DFT results

When a Si dangling bond (backed by three Si, a centre of the Pb family) near the interface of interface model 2 of SiO2 on Si(001) (1.1 Å into the Si from interface 1, total charge +1, reaction: Si-H → bare Si + H in a nearby bond) is calculated with r²SCAN + transition-state theory with a kT/h prefactor (remark: one path at one site in one model; the same calculation in HSE06 missed its lab check), the log10 kr (s⁻¹, ZPE-corrected, T = 125 °C) is 4.9 and the log10 kr (s⁻¹, ZPE-corrected, T = 400 °C) is 8.4.